Calculated properties

## wurtzite-type CoO(0001) surface with a bridging OH coverage of 5.7 nm⁻² (model of the native oxide of Co), reaction O-[C4H12NSi]* + Hf(NMe2)4 → O-Hf(NMe2)3* + [C4H12NSi]NMe2 (Hf(NMe2)4 = tetrakis(dimethylamido)hafnium) at a full inhibitor layer of bis(dimethylamino)dimethylsilane (bound by SiMe2(NMe2)2 + H* → SiC4H12N* + C2H7N; 2.8 per nm²), supercell area of 1.40 nm²
optB88-vdW//r²SCAN+rVV10 results
remark: not checked against measurements; from a constrained structure, not a true saddle; other bonds change too; this method nearly closes the oxide's gap
ΔETS (vs. separated reactants): 3.77 eV
surface reaction barrier starting from the adsorbed state: 4.63 eV

## amorphous SiO₂ with 4.1 OH per 100 Å² of surface, reaction O-[C3H9Si]* + Cu(hfac)2 → O-Cu(hfac)* + [C3H9Si]hfac (Cu(hfac)2 = bis(hexafluoroacetylacetonato)copper) at a full inhibitor layer of (dimethylamino)trimethylsilane (bound by SiMe3(NMe2) + H* → SiC3H9* + C2H7N; 2.8 per nm²), less one molecule per cell,, 1.45 nm² supercell, gas pressure 10 Pa
transition-state theory on HSE06-D3(BJ)//r²SCAN+rVV10 results
remark: not checked against measurements; from a constrained structure, not a true saddle; one patch of a glass that a learned potential made; the slab has a lower form; with estimated vibrations
log10 of the first-order rate constant for reaction of the adsorbed species, in s⁻¹, at 250 °C: -10.8

## bare rhodium(111), reaction [C4H9S]* + MoCl5 → Cl* + [C4H9S]MoCl4 at a full inhibitor layer of butanethiol (bound by BuSH → C4H9S* + ½ H2; 7.0 per nm²), less one molecule per cell,, supercell area of 0.99 nm²
r²SCAN+rVV10 results
remark: not checked against measurements; r2SCAN+rVV10's magnetism here may be an artefact; the reference layer relaxed to a lower form
net reaction energy with reactants and products at infinite separation: 0.78 eV

## amorphous HfO₂ with 6.7 OH per 100 Å² of surface, trimethylindium adsorbed on a full inhibitor layer of butanethiol (bound by BuSH + OH* → C4H9S* + H2O; 3.3 per nm²), less one molecule per cell,, supercell area of 1.19 nm²
rev-vdW-DF2//r²SCAN+rVV10 results
remark: not checked against measurements; one patch of a glass that a learned potential made
adsorption energy of the intact molecule, negative when bound: -0.86 eV

## bare tungsten(110), HfCl4 adsorbed on a full inhibitor layer of phenylphosphonic acid (bound by PhPO3H2 → PC6H6O3* + ½ H2; 2.0 per nm²), less one molecule per cell,, supercell area of 1.48 nm²
r²SCAN+rVV10 results
remark: not checked against measurements
adsorption energy of the intact molecule, negative when bound: -3.18 eV

## clean distorted cubic-phase TaN(100), inhibitor layer of butylphosphonic acid (bound by BuPO3H2 → PC4H10O3* + ½ H2), supercell area of 1.54 nm²
r²SCAN+rVV10 results
remark: this method missed its lab check on layers' densities and losses; its electronic state is in doubt; r2SCAN+rVV10's magnetism here may be an artefact
areal density at saturation (limit: no sites left, or further molecules bound more than 1.9 eV less strongly than the first): 5.2 molecules per nm²

## bare copper(111), reaction Ta(NMe2)5 → Ta(NMe2)4* + NMe2* (Ta(NMe2)5 = pentakis(dimethylamido)tantalum) at a full inhibitor layer of aniline (bound by aniline → C6H6N* + ½ H2; 5.4 per nm²), 1.48 nm² supercell, gas pressure 10 Pa
transition-state theory on r²SCAN+rVV10 results
remark: not checked against measurements; a higher saddle may lie on the way; a product has no bond to the surface, and might desorb; a surface atom is drawn up, over an unknown barrier; an unconfirmed saddle; with estimated vibrations
log10 of the rate constant of the reverse reaction in s⁻¹ at 250 °C: 10.3

## bare molybdenum(110), reaction [C7H15F3NSi]* + MoCl5 → Cl* + [C7H15F3NSi]MoCl4* at a full inhibitor layer of (dimethylamino)dimethyl(3,3,3-trifluoropropyl)silane (bound by SiMe2(C2H4CF3)(NMe2) → SiC7H15NF3* + ½ H2; 2.0 per nm²), 1.54 nm² supercell, gas pressure 10 Pa
transition-state theory on rev-vdW-DF2//r²SCAN+rVV10 results
remark: not checked against measurements; from a constrained structure, not a true saddle; the top may be a constrained point on the way into the layer; with estimated vibrations
log10 of the rate constant of the reverse reaction in s⁻¹ at 400 °C: -8.8
log10 of the reaction probability per impingement at T = 400 °C: 0.0

## pristine TiN(100), reaction [C5H9O2]* + Mo(CO)6 → [C5H9O2]Mo(CO)5* + CO at a full inhibitor layer of pivalic acid (bound by tBuCOOH → C5H9O2* + ½ H2; 3.9 per nm²), 1.78 nm² supercell, gas pressure 10 Pa
transition-state theory on r²SCAN+rVV10 results
remark: not checked against measurements; from a constrained structure, not a true saddle; the reference layer relaxed to a lower form; with estimated vibrations
log10 of the reaction probability per impingement at T = 250 °C: -54.6

## pristine C54-TiSi₂(001), reaction C4H12NSi* → CH3* + C3H9NSi* at a full inhibitor layer of bis(dimethylamino)dimethylsilane (bound by SiMe2(NMe2)2 → SiC4H12N* + C2H6N*; 1.3 per nm²), supercell area of 1.57 nm²
transition-state theory on rev-vdW-DF2//r²SCAN+rVV10 results
remark: r2SCAN+rVV10 missed its lab check on layers' densities and losses; the slab has a lower form; with estimated vibrations
Arrhenius activation energy in the forward direction at 250 °C: 0.94 eV
common logarithm of the forward-reaction rate coefficient in s⁻¹ at 250 °C: 3.8
log10 of the one-way (forward) rate per site in s⁻¹ at 250 °C, with no reverse reaction: 3.8

## amorphous Al₂O₃ with 7.2 OH per 100 Å² of surface, reaction Ru(acac)2(CO)2 → Ru(acac)2(CO)* + CO (Ru(acac)2(CO)2 = bis(acetylacetonato)dicarbonylruthenium), supercell area of 2.22 nm²
r²SCAN+rVV10 results
remark: an unconfirmed saddle; one patch of a glass that a learned potential made; the slab has a lower form
transition-state Bader charge of the reacting O atom: -1.49 e
transition-state Bader charge of the reacting Ru atom: 1.36 e
transition-state Bader charge of the reacting C atom: 1.19 e

## amorphous Si3N4 with 4.3 NH2 and 4.3 NH per nm², carrying the product of N-H* + Ru(EtCp)(NC4H4) → N-Ru(EtCp)* + pyrrole, H2 adsorbed, 1.16 nm² supercell, gas pressure 10 Pa
transition-state theory on optB88-vdW//r²SCAN+rVV10 results
remark: not checked against measurements; one patch of a glass that a learned potential made; the precursor's own reaction is doubtful; the slab has a lower form
common logarithm of the fraction of sites occupied by the intact molecule at equilibrium at 250 °C, disregarding reactions: -7.3

## Ru(0001) surface covered by disordered RuO₂ with 3.8 OH/nm² (Ru native-oxide model), reaction MoO2Br2 → MoO2Br* + Br*, supercell area of 1.57 nm²
r²SCAN+rVV10 results
remark: this method missed its lab check on barriers; includes a change of the surface's moments; one patch of a glass that a learned potential made; the adsorbed molecule has a nearly broken bond; the saddle may be that of another motion
surface reaction barrier starting from the adsorbed state: 1.36 eV

## bare ruthenium(0001), triethylaluminium adsorbed on a full inhibitor layer of butanethiol (bound by BuSH → C4H9S* + ½ H2; 5.7 per nm²), less one molecule per cell,, 1.57 nm² supercell, gas pressure 10 Pa
transition-state theory on r²SCAN+rVV10 results
remark: not checked against measurements; with estimated vibrations
common logarithm of the fraction of sites occupied by the intact molecule at equilibrium at 250 °C, disregarding reactions: -8.8

## 2×1 reconstruction of the Si₀.₅Ge₀.₅ (100) surface terminated with one hydrogen per dimerized atom, reaction Ge-H* + MoO2Cl2 → Ge-Cl* + MoHO2Cl, 1.22 nm² supercell, gas pressure 10 Pa
transition-state theory on HSE06-D3(BJ)//r²SCAN+rVV10 results
remark: r2SCAN+rVV10 missed its lab check on sticking probabilities; one random arrangement of the alloy
log10(net TOF / s⁻¹) at 150 °C, without competing reactions: -3.4
log10(net TOF / s⁻¹) at 250 °C, without competing reactions: -2.8
log10(net TOF / s⁻¹) at 350 °C, without competing reactions: -2.4
log10(net TOF / s⁻¹) at 450 °C, without competing reactions: -2.1

## pristine NiAl(110), reaction [C4H9S]* + MoO2Cl2 → Cl* + [C4H9S]MoO2Cl at a full inhibitor layer of butanethiol (bound by BuSH → C4H9S* + ½ H2; 6.5 per nm²), less one molecule per cell,, 0.92 nm² supercell, gas pressure 10 Pa
transition-state theory on optB88-vdW//r²SCAN+rVV10 results
remark: not checked against measurements; from a constrained structure, not a true saddle; the adsorbed precursor is ionized, so this holds only at about one per cell; the products lie above the transition state; the reference layer relaxed to a lower form; the top may be a constrained point on the way into the layer; with estimated vibrations
Arrhenius activation energy at 400 °C, relative to the adsorbed state: 0.06 eV
log10 of the first-order rate constant for reaction of the adsorbed species, in s⁻¹, at 400 °C: 11.1

## clean CoSi₂(111) terminated by a Si-Co-Si trilayer, reaction [C5H14NSi]* + Ru(tmm)(CO)3 → [C5H14NSi]Ru(tmm)(CO)2* + CO (Ru(tmm)(CO)3 = tricarbonyl(trimethylenemethane)ruthenium) at a full inhibitor layer of (dimethylamino)trimethylsilane (bound by SiMe3(NMe2) → SiC5H14N* + H*; 2.7 per nm²), 1.10 nm² supercell, gas pressure 10 Pa
transition-state theory on r²SCAN+rVV10 results
remark: not checked against measurements; from a constrained structure, not a true saddle; the final products' energy is unknown; with estimated vibrations
log10(net TOF / s⁻¹) at 150 °C, without competing reactions: -42.1
log10(net TOF / s⁻¹) at 250 °C, without competing reactions: -34.6
log10(net TOF / s⁻¹) at 350 °C, without competing reactions: -29.5

## Ge(100)-(2×1), with one H on each dimer atom, reaction Ge-H* + PH2(tBu) → Ge-PH(tBu)* + H2 (PH2(tBu) = (tert-butyl)phosphine), 1.28 nm² cell
HSE06-D3(BJ)//r²SCAN+rVV10 results
remark: not checked against measurements
energy of the adsorbed products relative to the separated reactants: -0.66 eV
net reaction energy with reactants and products at infinite separation: -0.59 eV
by-product desorption energy: 0.07 eV

## Co(0001) with 1 ML of H in fcc hollow sites, tricarbonyl(trimethylenemethane)ruthenium adsorbed, supercell area of 0.84 nm²
RPBE//r²SCAN+rVV10 results
remark: not checked against measurements
adsorption energy of the intact molecule, negative when bound: 0.27 eV